Calculated properties

crystal & symmetry & system & functional & remark & result \\
\hline
h-BN & P63/mmc & Al on B's site next to C on B's site, at the measured lattice, charge -1 & r²SCAN & - & mean Bader charge on 2 B atoms at 3.6 Å from the defect centre 2.21 e; Bader charge of one N atom 3.7 Å from the defect center -2.21 e; Bader charge of one B atom 4.2 Å from the defect center 2.22 e; Bader charge of one B atom 4.4 Å from the defect center 2.21 e \\
luzonite Ga$_{0.75}$Al$_{0.25}$As & P$\bar{4}$3m & platinum in an interstitial position (Pt$_{\mathrm{i}}$), ordered alloy & DD-RSH-CAM & a lower state may be missing; this method missed its lab check on levels & photoluminescence linewidth at 300 K for recombination of a conduction-band electron with the defect in charge state +1 0.24 eV \\
gaseous IrH(CO) & - & name: carbonylhydridoiridium & binary-encounter-Bethe (BEB) theory on G0W0 levels//ωB97X-D3(BJ) & not checked against measurements & peak value of the total electron ionisation cross-section Q$_{ion}$ 11.3 Å²; electron energy at the ionization cross section maximum 72 eV \\
HI* → H* + I* on C$_6$H$_6$-precovered Mo(110) (1.7 C$_6$H$_6$/nm²) & - & slab area 1.75 × 10⁻¹⁴ cm² per cell & RPBE//rev-vdW-DF2 & any barrier to entering the layer is left out & TS energy vs. gas-phase reactant -0.15 eV \\